Calculated properties

We ran r2SCAN on S substituting for Mo at the coincidence interface of tetragonal MoSi2(110) with N-terminated TiN(111) (substituting on the most compressed Mo site, one solute atom per 0.71 nm², matched at 4:9 surface cells, rotated by 0.1°, TiN strained by 0.9% and 0.6%) (remark: not checked against measurements; an idealized interface, with no sites tried inside the TiN; the solute relaxes over 1 Å off that site) and found that its segregation energy relative to a substitutional site in bulk MoSi$_{2}$ (negative = favorable segregation) is -3.00 eV.

When the Si–C cleavage reaction Si(OH)$_{3}$–CH$_{3}$ + 2 HF in water (cluster model of low-k OSG) (3 extra explicit H2O, [preassociated etchant] = 1 M, associative mechanism) is calculated with LC-ωPBE-D3(BJ)/SMD//B3LYP-D4 (remark: this method missed its lab check), the free energy of activation ΔG$_{act}$ (25 °C, max. rise from reactants or any prior minimum) is 169.6 kJ mol⁻¹ and the per-bond log10 TST rate (rate in s⁻¹) for 1 M preassociated etchant at T = 25 °C is -16.9.

When interstitial B at the Σ7 (321)[-111] symmetric tilt grain boundary in CsCl-type NiAl (areal solute density 1.09 atoms/nm²) is calculated with r2SCAN (remark: not checked against measurements), the ΔE$_{seg}$, most stable site, referenced to the like site in bulk NiAl (negative for binding) is -2.81 eV.

When rhenium replacing hafnium in monoclinic HfO$_{2}$ (P2$_{1}$/c) is calculated with r²SCAN with HSE06 band edges (remark: spin-orbit coupling matters here, and is left out; less sure for a partly filled d or f shell; the host's gap may be too narrow), the (3+/2+) CTL above the VBM is 1.24 eV, the (3+/2+) CTL below the CBM is 4.45 eV, the (2+/+) CTL above the VBM is 1.83 eV, the (2+/+) CTL below the CBM is 3.86 eV, the (+/0) CTL above the VBM is 2.93 eV and the (+/0) CTL below the CBM is 2.76 eV.

When La,Si-codoped polar orthorhombic (Pca2_1) Hf$_{0.5}$Zr$_{0.5}$O$_{2}$ with La on 6.25% and Si on 3.12% of the cation sites and compensating vacancies on 1.56% of the O sites (cell and ions relaxed to zero stress, single Zr$_{15}$Hf$_{14}$La$_{2}$SiO$_{63}$ SQS cell) is calculated with r2SCAN (remark: not checked against measurements), the B$_{VRH}$ is 189 GPa and the isotropic aggregate shear modulus, (G$_{V}$ + G$_{R}$)/2 is 89 GPa.

We ran rev-vdW-DF2 on Sn in place of one Si atom 0.5 Å below the Si-terminated tetragonal MoSi2(112) surface (remark: this method missed its lab check on pure metals) and found that its substitution energy referenced to solid α-Sn and solid Si is 0.12 eV and its solute segregation energy (zero at the corresponding site 4.4 Å deep, negative where this site is more stable) is -1.67 eV.

When aluminum replacing gallium in wurtzite GaN (charge 0, atom: Ga with 4 N at 1.95 Å, 3.2 Å from the defect) is calculated with r²SCAN ΔSCF (remark: such values missed their lab check, which had only other elements), the Ga 2p XPS chemical shift relative to the defect-free host is 0.02 eV, the initial-state contribution to the Ga 2p core-level shift relative to the perfect crystal is 0.02 eV and the ΔE$_{B}$(Ga 2p) due to final-state effects (vs. the pristine host) is 0.00 eV.

When tetrakis(dimethylamido)zirconium adsorbed on a full inhibitor layer of bis(dimethylamino)dimethylsilane (bound by SiMe2(NMe2)2 + H* → SiC4H12N* + C2H7N; 2.3 per nm²), less one molecule per cell, on hydroxylated m-ZrO$_{2}$($\bar{1}$11), bridging OH coverage 4.5 nm⁻² (lateral cell area: 1.33 nm²) is calculated with optB88-vdW//r²SCAN+rVV10 (remark: not checked against measurements), the E$_{ads}$ of the molecule (negative = bound) is -2.06 eV.

We ran LAK on r²SCAN geometries on an O atom (bonded to 3 In and 1 Ga; 3.15 Å from the defect) at an O vacancy (charge +2; the missing O was bonded to 1 In, 1 Ga and 1 Zn; nearest metals Ga at 2.2 Å, In at 2.3 Å, Zn at 2.3 Å, Zn at 2.7 Å and Zn at 3.2 Å) in amorphous InGaZnO4 (cooled at 3 K/ps) (remark: such values missed their lab check; a learned potential made the glass) and found that its C_Q(¹⁷O) is -1.96 MHz.

When As on Si's site next to Ge on Si's site in alpha-quartz SiO2 (P3221) (charge 0, spin 1/2, about C1 symmetry, nucleus: O with 1 Si at 1.62 Å and 1 As at 1.74 Å, 1.74 Å from the atom with the most spin) is calculated with HSE06 (remark: this charge is never the stable one), the ¹⁷O principal hyperfine coupling constant (smallest in magnitude) is -46.1 MHz, the oxygen-17 hyperfine interaction tensor eigenvalue with the middle absolute value is -46.5 MHz, the ¹⁷O principal hyperfine coupling constant (largest in magnitude) is -59.9 MHz and the core contribution to the ¹⁷O Fermi contact term is 1.95 MHz.

When the band of the Ge-H stretch of GeH bonded to Cl and two Si (one mode per cell) at the reacting site before the step Cl* + H* → HCl(g) (with one atom from each of two neighbouring top atoms that aren't dimerised (GeH-Cl and GeH-H); each site atom also has an outer H) on H/Si(001)-(2×1) (fully covered apart from the reacting sites) (lateral cell size 2.4 nm²) is calculated with r²SCAN+rVV10, the average length of the stretching bonds is 1.543 Å and the longitudinal Cartesian force constant between the bonded atoms is 14.6 eV/Å².

We ran rev-vdW-DF2 on the band of the rock of NH2 bonded to Al (mixed with the rock of CH3 bonded to Si; one mode per cell) at the reacting site after the step N-H* + SiMe3(NMe2) → N-SiMe3* + HNMe2 on (10$\bar{1}$0) surface of AlN with one NH$_{2}$ group bonded to each outermost aluminum and one hydrogen atom to each outermost nitrogen (lateral cell size 0.9 nm²) (remark: not checked against measurements; the product may have lower forms) and found that its per-cell infrared absorption intensity for light polarized normal to the surface is 0.3 km/mol.